gas-phase dissociative attachment (e + RuCl₃(OH) → OH + RuCl₃⁻) by PBE0-D3(BJ)//ωB97X-D3(BJ) (remark: not checked against measurements) => 0 K thermochemical threshold energy -1.08 eV